Relaxed structures from a DFT study of interstitial Cr in GaAl3P4 (P-43m)

They can include metastable forms and reference structures, such as a clean host or a free molecule. Learned potentials proposed many of the starting structures, and made any amorphous part.

A periodic cell (Al18CrGa6P24, charge +4, atomic moments summing to 1.9 μB), relaxed in r2SCAN:
49
Lattice="-5.4726 -5.4726 5.4726 -5.4726 5.4726 5.4726 -5.4726 0 -10.9453" pbc="T T T"
P -6.848 -1.362 -9.555
P -6.897 1.338 -6.828
Al -8.209 -2.735 -5.63
Ga -5.365 0.105 -5.582
Al -8.243 2.736 -5.481
P -9.538 -4.077 -4.064
P -6.869 -1.408 -4.076
P -4.119 1.341 -4.058
P -9.601 1.373 -4.129
Al -10.947 2.735 -2.766
Al -11.11 -2.74 -2.744
Cr -8.204 -2.736 -2.743
Al -2.715 -0.01 -2.713
Al -8.207 0.151 -2.74
Al -5.471 2.736 -2.713
P -6.879 -4.076 -1.411
P -9.546 -1.415 -1.402
P -12.3 1.342 -1.419
P -4.077 -1.356 -1.341
P -6.816 1.374 -1.348
P -9.592 4.052 -1.349
Ga -5.462 -0.007 0.008
Al -8.171 2.736 0.005
Ga -11.042 0.102 0.095
Al -8.207 -2.738 0.152
P -12.295 -1.417 1.342
P -6.817 -1.358 1.383
P -9.518 1.34 1.352
P -4.114 1.373 1.357
P -6.85 4.112 1.377
Al -5.472 -2.742 2.733
Al -13.68 -0.155 2.734
Al -2.773 -0.002 2.706
Al -10.778 2.735 2.737
Al -5.473 2.72 2.732
Al -8.168 -0.003 2.76
P -6.843 -4.075 4.104
P -9.566 -1.365 4.076
P -4.125 -1.358 4.082
P -6.829 1.374 4.11
Ga -5.6 5.354 5.346
Al -8.231 -2.745 5.476
Ga -5.481 -0.006 5.456
Al -8.182 2.727 5.466
Ga -10.811 -0.117 5.59
P -6.864 -1.355 6.808
P -9.572 1.398 6.837
Al -8.227 -0.01 8.179
P -9.563 -1.364 9.561

A periodic cell (Al18CrGa6P24, charge +2, atomic moments summing to 3.2 μB), relaxed in r2SCAN with forces of up to 0.13 eV/Å left:
49
Lattice="-5.4726 -5.4726 5.4726 -5.4726 5.4726 5.4726 -5.4726 0 -10.9453" pbc="T T T"
P -6.833 1.333 -6.87
Al -8.219 -2.628 -5.499
Ga -5.479 -0.014 -5.47
Al -8.219 2.607 -5.484
P -9.579 -4.084 -4.093
P -6.839 -1.368 -4.098
P -9.607 1.33 -4.105
P -4.111 1.356 -4.126
Al -2.758 -0.018 -2.754
Al -10.928 2.765 -2.794
Al -10.987 -2.703 -2.713
Al -8.206 -0.004 -2.742
Al -5.446 2.663 -2.703
P -6.844 -4.105 -1.367
P -9.559 -1.391 -1.387
P -4.119 -1.372 -1.387
P -12.316 1.387 -1.399
P -6.859 1.353 -1.366
P -9.604 4.064 -1.351
Al -8.206 -2.748 0.007
Cr -13.703 -0.02 -0.018
Ga -10.85 -0.016 -0.005
Ga -5.484 -0.024 -0.013
Ga -0.12 -0.019 -0.041
Al -8.203 2.72 0.005
P -4.1 1.352 1.336
P -12.317 -1.396 1.379
P -6.854 -1.37 1.359
P -1.403 -1.385 1.354
P -9.575 1.37 1.376
P -6.84 4.106 1.364
Al -5.489 -2.742 2.705
Al -8.211 -0.013 2.727
Al -2.758 -0.005 2.714
Al -10.953 2.726 2.735
Al -5.522 2.657 2.661
Al -13.694 -0.026 2.839
P -6.867 -4.099 4.064
P -9.596 -1.372 4.079
P -4.133 -1.364 4.064
P -6.853 1.364 4.1
P -4.115 4.076 4.07
Al -8.235 -2.747 5.44
Ga -5.49 -0.013 5.439
Al -8.236 2.73 5.437
Ga -10.955 -0.017 5.453
P -6.845 -1.396 6.799
P -9.602 1.372 6.807
Al -8.222 -0.006 8.079

A periodic cell (Al18CrGa6P24, atomic moments summing to 3.3 μB), relaxed in r2SCAN with forces of up to 0.14 eV/Å left:
49
Lattice="-5.4726 -5.4726 5.4726 -5.4726 5.4726 5.4726 -5.4726 0 -10.9453" pbc="T T T"
P -6.83 1.344 -6.849
Al -8.207 -2.704 -5.476
Ga -5.462 -0.001 -5.47
Al -8.21 2.648 -5.474
P -9.603 -4.073 -4.067
P -6.836 -1.361 -4.102
P -9.589 1.343 -4.099
Al -10.915 2.753 -2.766
Al -10.975 -2.72 -2.712
Al -5.473 -2.727 -2.742
Al -8.204 0.002 -2.733
Al -2.736 -0.008 -2.738
Al -5.449 2.712 -2.716
P -6.825 -4.086 -1.364
P -9.574 -1.37 -1.373
P -4.098 -1.37 -1.372
P -12.285 1.4 -1.412
P -6.841 1.362 -1.365
P -9.571 4.104 -1.37
Al -8.211 -2.733 -0.002
Cr -13.679 -0.006 -0.005
Ga -10.898 0.019 0.004
Ga -5.472 -0.017 -0.003
Ga -0.044 0.019 -0.012
Al -8.202 2.742 -0.009
P -9.567 -4.107 1.365
P -12.304 -1.413 1.391
P -6.846 -1.37 1.368
P -9.566 1.384 1.376
P -4.101 1.361 1.357
P -6.843 4.111 1.363
Al -5.47 -2.726 2.736
Al -8.207 -0.007 2.733
Al -2.738 0.002 2.727
Al -5.492 2.713 2.708
Al -13.669 0.02 2.78
P -6.849 -4.088 4.09
P -9.575 -1.361 4.105
P -4.105 -1.362 4.095
P -6.846 1.367 4.101
P -4.112 4.06 4.075
Al -8.213 -2.731 5.474
Ga -10.944 -0.004 5.47
Ga -5.481 -0.001 5.462
Al -8.204 2.74 5.47
P -6.844 -1.369 6.835
P -9.589 1.387 6.831
P -6.84 4.103 6.838
Al -8.218 0.02 8.159

A periodic cell (Al18CrGa6P24, charge -2, atomic moments summing to 2.5 μB), relaxed in r2SCAN with forces of up to 0.11 eV/Å left:
49
Lattice="-5.4726 -5.4726 5.4726 -5.4726 5.4726 5.4726 -5.4726 0 -10.9453" pbc="T T T"
P -6.844 -1.365 -9.571
Al -8.201 0.003 -8.199
P -6.836 1.377 -6.842
Al -8.208 -2.721 -5.478
Ga -10.94 -0.004 -5.469
Ga -5.472 -0.005 -5.483
Al -8.211 2.737 -5.477
P -9.602 -4.079 -4.08
P -6.838 -1.366 -4.107
P -9.581 1.378 -4.107
Al -8.214 0.003 -2.755
Al -10.956 -2.722 -2.733
Al -5.478 -2.736 -2.746
Al -2.726 -0.004 -2.744
Al -10.937 2.748 -2.743
Al -5.473 2.714 -2.745
P -9.568 -1.366 -1.38
P -4.096 -1.372 -1.374
P -12.283 1.387 -1.399
P -6.849 1.359 -1.367
P -9.571 4.11 -1.376
Al -8.209 -2.736 -0.013
Cr -13.677 -0.004 -0.007
Ga -10.924 -0.01 0.006
Ga -5.47 -0.007 -0.003
Al -8.211 2.744 -0.008
P -9.564 -4.112 1.359
P -12.285 -1.389 1.402
P -6.844 -1.37 1.37
P -9.57 1.376 1.37
P -4.094 1.361 1.361
P -6.834 4.099 1.364
Al -5.465 -2.736 2.744
Al -13.677 0.001 2.731
Al -8.216 -0.003 2.737
Al -5.474 2.712 2.739
P -6.845 -4.099 4.098
P -9.582 -1.373 4.1
P -4.103 -1.364 4.099
P -12.311 1.371 4.094
P -6.853 1.358 4.11
P -4.132 4.08 4.061
Al -8.205 -2.728 5.474
Ga -10.944 0.005 5.469
Al -8.204 2.737 5.483
Ga -5.485 5.466 5.46
P -6.847 -1.36 6.842
P -9.581 1.373 6.844
Al -8.218 0.001 8.207

A periodic cell (Al18CrGa6P24, charge +6), relaxed in r2SCAN with forces of up to 0.14 eV/Å left:
49
Lattice="-5.4726 -5.4726 5.4726 -5.4726 5.4726 5.4726 -5.4726 0 -10.9453" pbc="T T T"
P -6.866 -1.345 -9.54
P -6.921 1.35 -6.807
Al -8.244 -2.737 -5.659
Ga -5.34 0.169 -5.612
Al -8.265 2.755 -5.465
P -9.627 1.385 -4.127
P -9.509 -4.02 -4.009
P -6.937 -1.442 -4.014
P -4.149 1.357 -4.038
Al -10.962 2.758 -2.763
Al -11.163 -2.734 -2.746
Cr -8.22 -2.711 -2.727
Al -2.731 0.004 -2.703
Al -8.224 0.208 -2.725
Al -5.488 2.757 -2.685
P -6.941 -4.017 -1.437
P -9.508 -1.449 -1.431
P -15.045 -1.347 -1.369
P -12.299 1.356 -1.409
P -4.094 -1.33 -1.315
P -6.825 1.386 -1.319
P -9.617 4.064 -1.329
Ga -5.467 0.016 0.032
Al -8.182 2.759 0.02
Ga -11.091 0.154 0.148
Al -8.201 -2.735 0.211
P -12.302 -1.409 1.353
P -6.817 -1.33 1.404
P -9.525 1.351 1.359
P -4.129 1.389 1.376
P -6.869 4.133 1.389
Al -5.487 -2.744 2.75
Al -13.695 -0.17 2.746
Al -2.792 0.01 2.713
Al -5.487 2.732 2.744
Al -8.182 0.012 2.785
Al -10.754 2.739 2.766
P -6.868 -4.058 4.116
P -9.578 -1.35 4.09
P -4.159 -1.329 4.097
P -6.843 1.394 4.118
Ga -5.674 5.316 5.3
Al -8.25 -2.739 5.494
Ga -5.513 0.018 5.463
Al -8.194 2.734 5.476
Ga -10.764 -0.152 5.665
P -6.88 -1.331 6.816
P -9.578 1.419 6.856
Al -8.243 0.007 8.198

A periodic cell (Al18CrGa6P24, charge +6, atomic moments summing to 3 μB), relaxed in r2SCAN:
49
Lattice="-5.4726 -5.4726 5.4726 -5.4726 5.4726 5.4726 -5.4726 0 -10.9453" pbc="T T T"
P -6.849 -1.335 -9.535
P -6.909 1.35 -6.807
Al -8.217 -2.731 -5.607
Ga -5.391 0.092 -5.562
Al -8.25 2.74 -5.469
P -6.881 -1.396 -4.059
P -9.618 1.391 -4.109
P -4.144 1.352 -4.051
P -9.554 -4.064 -4.049
Al -11.118 -2.735 -2.727
Cr -8.222 -2.723 -2.726
Al -2.734 0.01 -2.704
Al -8.22 0.145 -2.725
Al -10.961 2.742 -2.746
Al -5.486 2.738 -2.713
P -6.896 -4.064 -1.394
P -9.564 -1.401 -1.386
P -12.307 1.355 -1.395
P -4.087 -1.344 -1.319
P -6.837 1.397 -1.331
P -9.606 4.073 -1.335
Ga -5.474 0.003 -0.004
Al -8.194 2.747 0.019
Ga -11.045 0.096 0.105
Al -8.227 -2.731 0.156
P -12.31 -1.397 1.352
P -6.839 -1.344 1.4
P -9.541 1.359 1.362
P -4.147 1.383 1.389
P -6.873 4.141 1.385
Al -5.478 -2.724 2.739
Al -13.694 -0.139 2.747
Al -2.781 0.006 2.722
Al -5.49 2.764 2.74
Al -8.184 0.015 2.76
Al -10.799 2.742 2.757
P -6.871 -4.056 4.123
P -9.599 -1.339 4.091
P -4.141 -1.348 4.103
P -6.846 1.382 4.132
Ga -5.595 5.402 5.378
Al -8.248 -2.716 5.473
Ga -5.478 -0.006 5.469
Al -8.185 2.752 5.489
Ga -10.841 -0.075 5.59
P -6.891 -1.341 6.833
P -9.583 1.412 6.856
Al -8.233 0.014 8.197
P -9.586 -1.34 9.588

A periodic cell (Al18CrGa6P24, charge -1, atomic moments summing to 3.1 μB), relaxed in r2SCAN:
49
Lattice="-5.4726 -5.4726 5.4726 -5.4726 5.4726 5.4726 -5.4726 0 -10.9453" pbc="T T T"
P -6.834 1.349 -6.844
Al -8.204 -2.68 -5.478
Ga -5.466 -0.01 -5.471
Al -8.207 2.688 -5.478
P -9.599 -4.066 -4.073
P -6.833 -1.36 -4.093
P -9.582 1.351 -4.107
Al -10.919 2.754 -2.765
Al -10.969 -2.72 -2.713
Al -5.469 -2.732 -2.739
Al -8.208 0.001 -2.737
Al -2.732 0.003 -2.741
Al -5.446 2.711 -2.713
P -6.834 -4.089 -1.368
P -9.569 -1.374 -1.373
P -4.097 -1.365 -1.376
P -12.288 1.41 -1.411
P -6.843 1.362 -1.363
P -9.574 4.096 -1.367
Al -8.207 -2.734 0.001
Cr -13.679 0.001 -0.005
Ga -10.908 -0.008 -0.001
Ga -5.47 -0.01 -0.004
Ga -0.045 -0.004 -0.01
Al -8.203 2.739 -0.004
P -9.568 -4.106 1.364
P -12.291 -1.409 1.412
P -6.846 -1.363 1.368
P -9.572 1.379 1.368
P -4.099 1.363 1.358
P -6.843 4.114 1.363
Al -5.471 -2.729 2.73
Al -8.21 0.004 2.733
Al -2.735 -0.001 2.732
Al -5.497 2.71 2.707
Al -13.676 0.001 2.778
P -6.844 -4.089 4.093
P -9.571 -1.359 4.104
P -4.108 -1.361 4.089
P -6.848 1.365 4.104
P -4.133 4.065 4.061
Al -8.213 -2.734 5.47
Ga -10.943 0.005 5.469
Ga -5.477 -0.01 5.465
Al -8.209 2.738 5.466
P -6.842 -1.378 6.835
P -9.58 1.382 6.836
P -6.847 4.098 6.841
Al -8.211 -0.002 8.168

A periodic cell (Al18CrGa6P24, charge +1, atomic moments summing to 3.7 μB), relaxed in r2SCAN with forces of up to 0.16 eV/Å left:
49
Lattice="-5.4726 -5.4726 5.4726 -5.4726 5.4726 5.4726 -5.4726 0 -10.9453" pbc="T T T"
P -6.842 1.337 -6.862
Al -8.219 -2.679 -5.488
Ga -5.477 -0.011 -5.477
Al -8.22 2.654 -5.487
P -9.61 -4.087 -4.089
P -6.84 -1.373 -4.107
P -9.598 1.337 -4.112
P -4.107 1.356 -4.123
Al -2.753 -0.018 -2.753
Al -10.925 2.757 -2.783
Al -10.989 -2.715 -2.72
Al -8.211 -0.009 -2.749
Al -5.449 2.688 -2.715
P -9.57 -1.387 -1.387
P -4.115 -1.379 -1.385
P -12.303 1.385 -1.415
P -6.856 1.353 -1.376
P -9.592 4.084 -1.367
Al -8.21 -2.748 -0.004
Cr -13.696 -0.018 -0.015
Ga -10.882 -0.009 -0.009
Ga -5.483 -0.02 -0.017
Ga -0.085 -0.01 -0.023
Al -8.209 2.725 -0.01
P -4.111 1.351 1.344
P -12.302 -1.412 1.387
P -6.85 -1.378 1.355
P -9.574 1.369 1.368
P -6.854 4.1 1.352
Al -5.488 -2.746 2.718
Al -8.213 -0.017 2.722
Al -2.756 -0.009 2.719
Al -10.952 2.727 2.726
Al -5.519 2.687 2.682
Al -13.689 -0.008 2.792
P -6.867 -4.105 4.075
P -9.586 -1.373 4.089
P -4.127 -1.373 4.077
P -12.311 1.368 4.1
P -6.859 1.356 4.092
P -4.137 4.058 4.053
Ga -5.489 -0.01 5.445
Al -8.229 2.723 5.447
Al -8.231 -2.748 5.453
Ga -10.956 -0.017 5.457
P -6.848 -1.388 6.808
P -9.602 1.369 6.816
P -6.869 4.085 6.83
Al -8.224 -0.009 8.122

A periodic cell (Al18CrGa6P24, charge +3, atomic moments summing to 2.6 μB), relaxed in r2SCAN:
49
Lattice="-5.4726 -5.4726 5.4726 -5.4726 5.4726 5.4726 -5.4726 0 -10.9453" pbc="T T T"
P -6.845 -1.362 -9.556
P -6.878 1.347 -6.821
Al -8.228 -2.739 -5.604
Ga -5.388 0.05 -5.557
Al -8.234 2.733 -5.47
P -9.571 -4.089 -4.091
P -6.842 -1.373 -4.101
P -4.12 1.347 -4.076
P -9.603 1.373 -4.122
Al -11.087 -2.756 -2.765
Al -10.952 2.73 -2.754
Cr -8.202 -2.722 -2.741
Al -2.715 0 -2.723
Al -8.2 0.125 -2.748
Al -5.475 2.731 -2.721
P -6.848 -4.088 -1.376
P -9.58 -1.383 -1.373
P -12.306 1.351 -1.392
P -9.579 4.06 -1.365
P -4.071 -1.349 -1.345
P -6.821 1.374 -1.348
Ga -5.464 -0.008 0.006
Al -8.185 2.732 0.005
Al -8.185 -2.752 0.127
Ga -11.004 0.041 0.055
P -12.305 -1.402 1.357
P -6.825 -1.352 1.388
P -9.549 1.351 1.355
P -4.113 1.369 1.359
P -6.85 4.108 1.372
Al -5.472 -2.741 2.731
Al -13.681 -0.116 2.732
Al -2.76 0.007 2.716
Al -5.472 2.723 2.73
Al -8.186 0.007 2.751
Al -10.801 2.735 2.756
P -6.835 -4.084 4.108
P -9.56 -1.378 4.075
P -4.124 -1.351 4.079
P -6.833 1.373 4.106
Ga -5.563 5.366 5.368
Al -8.224 -2.748 5.475
Ga -5.483 -0.005 5.458
Al -8.185 2.732 5.468
Ga -10.835 -0.106 5.551
P -6.87 -1.352 6.817
P -9.577 1.389 6.831
Al -8.223 0.002 8.19
P -9.558 -1.375 9.559

A periodic cell (Al18CrGa6P24, charge +5, atomic moments summing to 1.2 μB), relaxed in r2SCAN:
49
Lattice="-5.4726 -5.4726 5.4726 -5.4726 5.4726 5.4726 -5.4726 0 -10.9453" pbc="T T T"
P -6.851 -1.362 -9.553
P -6.905 1.337 -6.82
Al -8.225 -2.743 -5.642
Ga -5.351 0.124 -5.603
Al -8.25 2.739 -5.48
P -6.878 -1.431 -4.052
P -4.123 1.344 -4.066
P -9.609 1.371 -4.129
P -9.537 -4.053 -4.045
Al -10.95 2.739 -2.767
Al -11.136 -2.737 -2.742
Cr -8.207 -2.732 -2.741
Al -2.711 -0.011 -2.719
Al -8.208 0.166 -2.74
Al -5.467 2.74 -2.714
P -6.885 -4.057 -1.431
P -9.537 -1.435 -1.422
P -12.296 1.345 -1.413
P -4.07 -1.351 -1.341
P -6.806 1.372 -1.348
P -9.595 4.053 -1.349
Ga -5.45 -0.006 0.007
Al -8.167 2.74 0.002
Ga -11.055 0.121 0.116
Al -8.188 -2.745 0.164
P -12.294 -1.417 1.341
P -9.509 1.34 1.344
P -6.803 -1.353 1.384
P -4.116 1.37 1.361
P -6.846 4.112 1.373
Al -5.471 -2.758 2.734
Al -13.681 -0.16 2.732
Al -2.772 -0.002 2.708
Al -10.754 2.733 2.738
Al -5.473 2.718 2.733
Al -8.169 -0.003 2.758
P -6.849 -4.076 4.101
P -9.56 -1.367 4.075
P -4.138 -1.351 4.083
P -6.829 1.371 4.107
Ga -5.626 5.333 5.323
Al -8.235 -2.752 5.48
Ga -5.492 -0.004 5.456
Al -8.178 2.723 5.462
Ga -10.782 -0.138 5.613
P -6.871 -1.349 6.807
P -9.564 1.398 6.84
Al -8.231 -0.011 8.186
P -9.567 -1.364 9.563

A periodic cell (Al18CrGa6P24, charge +3, atomic moments summing to 2.6 μB), relaxed in r2SCAN:
49
Lattice="-5.4726 -5.4726 5.4726 -5.4726 5.4726 5.4726 -5.4726 0 -10.9453" pbc="T T T"
Ga -5.47 0.001 -10.935
P -6.879 1.361 -6.859
Al -8.268 -2.681 -5.476
Ga -5.52 0.032 -5.508
Al -8.208 2.708 -5.493
Ga -10.926 0.005 -5.445
P -9.573 -4.09 -4.099
P -6.849 -1.356 -4.108
P -9.567 1.382 -4.071
Al -5.481 -2.716 -2.754
Al -10.946 2.788 -2.762
Al -10.997 -2.77 -2.739
Al -8.227 -0.011 -2.732
Al -2.722 0.038 -2.72
Al -5.605 2.609 -2.6
P -12.413 1.472 -1.454
P -4.119 -1.354 -1.394
P -9.616 -1.376 -1.301
P -15.023 -1.341 -1.345
P -6.925 1.305 -1.291
P -9.582 4.115 -1.348
Al -8.099 -2.858 -0.136
Ga -11.117 0.161 -0.146
Ga -5.471 -0.004 0.003
Al -8.223 2.755 0.016
P -9.594 -4.009 1.362
P -12.252 -1.375 1.364
P -6.941 -1.368 1.373
Cr -9.607 -1.341 1.355
P -1.381 -1.332 1.37
P -9.586 1.303 1.373
P -4.133 1.391 1.352
P -6.856 4.115 1.37
Al -13.704 -0.005 2.728
Al -2.769 0.01 2.716
Al -5.442 2.788 2.74
Al -5.509 -2.764 2.753
Al -8.066 0.143 2.876
P -9.562 -1.365 4.018
P -12.255 1.307 4.026
P -6.833 -4.118 4.116
P -4.152 -1.341 4.072
P -6.768 1.47 4.185
Al -8.179 -2.764 5.462
Ga -10.951 -0.006 5.471
Al -8.226 2.789 5.49
P -6.853 -1.351 6.839
P -9.608 1.392 6.807
Al -8.254 0.007 8.171

A periodic cell (Al18CrGa6P24, charge +2, atomic moments summing to 3.2 μB), relaxed in r2SCAN:
49
Lattice="-5.4726 -5.4726 5.4726 -5.4726 5.4726 5.4726 -5.4726 0 -10.9453" pbc="T T T"
P -6.836 -1.351 -9.571
P -6.844 1.381 -6.848
Al -8.211 -2.717 -5.585
Ga -5.404 0.06 -5.542
Al -8.207 2.755 -5.49
P -9.571 -4.103 -4.134
P -6.797 -1.334 -4.121
P -9.58 1.399 -4.137
Al -11.035 -2.723 -2.775
Cr -8.216 -2.726 -2.757
Al -8.193 0.12 -2.761
Al -10.931 2.753 -2.761
Al -2.711 0.013 -2.745
P -9.556 -1.324 -1.359
P -4.067 -1.34 -1.366
P -12.3 1.381 -1.405
P -6.809 1.397 -1.37
P -9.564 4.093 -1.375
Ga -5.448 0.018 -0.012
Ga -10.989 0.065 0.03
Al -8.171 2.755 -0.007
Al -8.186 -2.723 0.085
P -12.29 -1.378 1.346
P -9.532 1.367 1.338
P -4.092 1.391 1.349
P -9.572 -4.1 1.375
P -6.809 -1.339 1.367
P -6.827 4.12 1.366
Al -10.923 -2.718 2.737
Al -5.453 -2.72 2.717
Al -13.666 -0.077 2.722
Al -8.175 0.018 2.733
Al -2.735 0.03 2.71
Al -5.461 2.74 2.72
Al -10.822 2.754 2.721
P -6.831 -4.067 4.085
P -9.546 -1.355 4.076
P -4.101 -1.332 4.071
P -12.266 1.383 4.109
P -6.826 1.392 4.094
Ga -5.464 0.021 5.445
Ga -5.55 5.403 5.373
Al -8.204 -2.722 5.461
Ga -10.871 -0.05 5.507
Al -8.187 2.748 5.459
P -6.843 -1.331 6.808
P -9.562 1.394 6.824
Al -8.208 0.02 8.182
P -9.553 -1.354 9.552

A periodic cell (Al18CrGa6P24, charge +2, atomic moments summing to 3.3 μB), relaxed in r2SCAN with forces of up to 0.11 eV/Å left:
49
Lattice="-5.4726 -5.4726 5.4726 -5.4726 5.4726 5.4726 -5.4726 0 -10.9453" pbc="T T T"
P -6.808 1.277 -6.863
Cr -6.748 -1.371 -6.837
Al -8.16 2.718 -5.508
Ga -10.923 5.435 -5.468
Al -8.334 -2.842 -5.402
Ga -5.235 0.088 -5.385
P -6.778 -1.402 -4.196
P -9.485 1.275 -4.206
P -12.299 -1.381 -4.087
P -9.59 -4.188 -4.049
P -12.303 4.076 -4.034
Al -10.755 2.613 -2.867
Al -8.155 -0.037 -2.78
Al -10.924 -2.757 -2.745
Al -2.67 -0.026 -2.718
P -15.012 -1.381 -1.373
P -9.543 -1.383 -1.408
P -4.069 -1.383 -1.386
P -6.803 1.345 -1.43
P -12.273 1.438 -1.387
P -9.496 4.067 -1.398
Al -8.135 -2.709 -0.039
Ga -10.875 0.013 -0.019
Ga -5.462 -0.025 -0.048
Al -8.137 2.692 -0.013
P -12.258 -1.384 1.312
P -9.51 1.349 1.341
P -4.149 1.421 1.293
P -6.815 4.107 1.341
P -9.448 -4.042 1.415
P -6.797 -1.366 1.361
Al -2.875 0.074 2.63
Al -5.466 -2.778 2.711
Al -10.907 -2.717 2.728
Al -13.59 -0.03 2.716
Al -8.167 -0.007 2.725
Al -10.87 2.693 2.698
Al -5.471 2.755 2.731
P -6.806 -4.123 4.131
P -9.539 -1.36 4.085
P -4.099 -1.398 4.086
P -12.269 1.369 4.072
P -6.821 1.377 4.103
Ga -10.914 -0.011 5.447
Ga -5.495 -0.034 5.442
Al -8.182 -2.72 5.45
Al -8.215 2.701 5.482
P -9.571 1.347 6.831
Al -8.202 0.019 8.192

A periodic cell (Al18CrGa6P24, charge +1, atomic moments summing to 3.7 μB), relaxed in r2SCAN with forces of up to 0.12 eV/Å left:
49
Lattice="-5.4726 -5.4726 5.4726 -5.4726 5.4726 5.4726 -5.4726 0 -10.9453" pbc="T T T"
P -6.808 1.351 -6.831
Al -8.199 -2.72 -5.488
Ga -5.423 -0.034 -5.444
Al -8.199 2.754 -5.434
P -9.557 -4.092 -4.124
P -6.846 -1.36 -4.111
P -9.577 1.383 -4.11
Al -10.885 -2.716 -2.751
Al -5.472 -2.731 -2.755
Al -8.203 0.015 -2.753
Al -2.745 0.013 -2.76
Al -10.944 2.753 -2.748
P -6.841 -4.083 -1.385
P -4.1 -1.36 -1.397
P -9.565 -1.34 -1.376
P -12.3 1.393 -1.374
P -6.848 1.395 -1.395
P -9.566 4.114 -1.397
Ga -5.523 -0.032 -0.068
Al -8.208 -2.725 -0.019
Ga -10.938 0.018 -0.015
Al -8.212 2.748 -0.018
P -9.577 1.388 1.346
P -4.136 1.352 1.315
P -6.852 4.132 1.336
P -9.573 -4.078 1.358
P -6.853 -1.358 1.357
P -12.302 -1.341 1.358
Al -10.946 -2.719 2.718
Al -5.48 -2.721 2.707
Al -13.67 0.016 2.728
Al -8.22 0.017 2.708
Al -2.738 -0.048 2.712
Al -5.535 2.757 2.709
P -6.844 -4.092 4.069
P -4.11 -1.376 4.089
P -9.59 -1.34 4.076
P -6.858 1.381 4.083
Al -8.214 -2.712 5.393
Ga -10.951 0.021 5.449
Ga -5.425 0.062 5.404
Ga -5.515 -5.414 5.495
Al -8.22 2.749 5.451
P -6.815 -1.316 6.792
P -9.587 1.391 6.814
P -6.837 4.098 6.815
Cr -8.207 -2.732 8.177
Al -8.208 0.084 8.195
P -9.602 -1.325 9.587

A periodic cell (Al18CrGa6P24, atomic moments summing to 3.3 μB), relaxed in r2SCAN:
49
Lattice="-5.4726 -5.4726 5.4726 -5.4726 5.4726 5.4726 -5.4726 0 -10.9453" pbc="T T T"
Al -8.199 -0.01 -8.193
P -9.557 -1.368 -6.812
P -6.842 1.369 -6.834
P -9.561 4.086 -6.831
Al -8.198 -2.752 -5.454
Ga -10.933 -0.003 -5.455
Ga -5.498 -0.042 -5.494
Al -8.202 2.72 -5.458
Ga -10.897 5.429 -5.416
P -9.561 -4.1 -4.074
P -12.291 -1.364 -4.08
P -6.837 -1.387 -4.082
P -4.113 1.31 -4.098
P -9.562 1.362 -4.087
P -12.309 4.085 -4.077
Al -10.938 -2.747 -2.717
Al -2.729 -0.108 -2.715
Al -13.669 -0.011 -2.713
Al -8.201 -0.01 -2.725
Al -10.936 2.712 -2.721
Al -5.518 2.738 -2.727
P -9.578 -1.364 -1.36
P -12.31 1.364 -1.352
P -6.843 1.351 -1.353
P -9.563 4.082 -1.362
P -4.105 -1.418 -1.343
Al -8.211 -2.735 -0.034
Ga -10.945 -0.007 0.012
Ga -5.426 0.008 -0.026
Al -8.209 2.721 0.012
P -6.795 -1.358 1.343
P -12.318 -1.369 1.375
P -9.574 1.354 1.378
P -4.094 1.351 1.392
P -6.826 4.059 1.381
Al -10.944 2.716 2.745
Cr -8.193 -2.753 2.755
Al -5.415 -2.732 2.763
Al -13.677 -0.01 2.755
Al -8.204 0.007 2.755
Al -5.457 2.718 2.762
P -6.819 -4.169 4.138
P -12.31 1.351 4.114
P -6.832 1.356 4.125
P -9.612 -1.363 4.165
Al -8.189 -2.734 5.539
Ga -10.977 0.011 5.532
Al -8.194 2.72 5.5
P -9.559 1.349 6.865

A periodic cell (Al18CrGa6P24, charge -1, atomic moments summing to 3 μB), relaxed in r2SCAN with forces of up to 0.18 eV/Å left:
49
Lattice="-5.4726 -5.4726 5.4726 -5.4726 5.4726 5.4726 -5.4726 0 -10.9453" pbc="T T T"
P -6.822 -1.358 -9.567
Al -8.183 0.017 -8.205
P -9.55 -1.345 -6.837
P -6.818 1.383 -6.842
Al -8.176 -2.72 -5.491
Ga -10.919 0.019 -5.475
Ga -5.421 0.018 -5.506
Al -8.184 2.744 -5.473
P -9.579 -4.126 -4.142
P -12.292 -1.343 -4.109
P -6.792 -1.312 -4.117
P -9.563 1.393 -4.112
Cr -8.174 -2.729 -2.765
Al -10.947 -2.722 -2.747
Al -13.651 0.026 -2.736
Al -2.713 0.022 -2.741
Al -8.186 0.067 -2.73
Al -10.922 2.746 -2.738
P -15.009 -1.36 -1.382
P -9.567 -1.335 -1.353
P -4.072 -1.348 -1.372
P -12.284 1.382 -1.369
P -6.799 1.393 -1.358
P -9.544 4.096 -1.376
Al -8.179 -2.73 0.02
Ga -10.946 0.018 0.028
Ga -5.439 0.016 -0.003
Al -8.178 2.749 0.001
P -9.556 -4.096 1.366
P -12.291 -1.379 1.373
P -6.807 -1.343 1.365
P -9.543 1.379 1.364
P -4.071 1.388 1.37
P -6.822 4.115 1.379
Al -10.915 -2.729 2.735
Al -5.444 -2.707 2.737
Al -13.654 -0.019 2.731
Al -8.178 0.018 2.733
Al -10.895 2.742 2.737
Al -5.444 2.746 2.735
P -6.824 -4.071 4.089
P -9.541 -1.359 4.091
P -12.267 1.346 4.134
P -6.818 1.389 4.102
Ga -5.48 5.459 5.434
Al -8.181 -2.719 5.472
Ga -10.883 -0.01 5.503
Al -8.182 2.756 5.471
P -9.542 1.404 6.853
